Fe₅Si in Cmmm, (010) slab, 5.9 Å thick; GGA-PBEsol; mean distance to the closest neighbouring atom 2.365 Å; extent of the slab's atomic coordinates along the surface normal 3.850 Å; smallest interatomic separation 2.352 Å
AgNbHf, (100)-oriented film, thickness of about 8 Å, with substitution of the outermost Ag by Li; GGA-PBEsol; mean distance to the closest neighbouring atom 2.799 Å; thickness between the outermost atoms 7.530 Å; substituent–host NN distance in the slab 2.871 Å
Hf2MoPd in Fm-3m, (110) surface, 4.6 Å film; r²SCAN; mean distance to the closest neighbouring atom 2.685 Å; extent of the slab's atomic coordinates along the surface normal 2.178 Å; smallest interatomic separation 2.670 Å
Ga₃NbTi₄ in I4/mmm, (100) slab, 6.5 Å thick; r²SCAN; mean distance to the closest neighbouring atom 2.671 Å; extent of the slab's atomic coordinates along the surface normal 4.992 Å; smallest interatomic separation 2.610 Å
CaY2Zn2 in P4/mbm, (101) surface, 11.8 Å film; r²SCAN; mean distance to the closest neighbouring atom 2.951 Å; extent of the slab's atomic coordinates along the surface normal 10.85 Å; smallest interatomic separation 2.777 Å
V₅Sb₄ in I4/m, (110) slab, 13.8 Å thick; r²SCAN; mean distance to the closest neighbouring atom 2.626 Å; extent of the slab's atomic coordinates along the surface normal 11.80 Å; smallest interatomic separation 2.500 Å
Al₂CoFe in Fm3̄m, (110) slab, 8.0 Å thick; GGA-PBEsol; mean distance to the closest neighbouring atom 2.434 Å; extent of the slab's atomic coordinates along the surface normal 6.234 Å; smallest interatomic separation 2.411 Å
Zn₄AgNi in C2/m, (100) slab, 8.6 Å thick; r²SCAN; mean distance to the closest neighbouring atom 2.489 Å; extent of the slab's atomic coordinates along the surface normal 6.846 Å; smallest interatomic separation 2.433 Å